Formula; Symmetry; Functional; Theoretical band gap [eV]; measured
trigonal Rb₂TcF₆; P-3m1; PBEsol; 0.00; -
rhombohedral PtGa; R-3m; r²SCAN+rVV10; 0.00; PtGa (B20, P213): band gap 0 eV (a metal, no gap)
orthorhombic Co₂Au₅Si; Pbam; MS0; 0.00; -
orthorhombic zinc germanium arsenide (ZnGeAs₂); Aem2; HSE06; 0.39; ZnGeAs2 (chalcopyrite, I-42d): band gap 1.15 eV (300 K)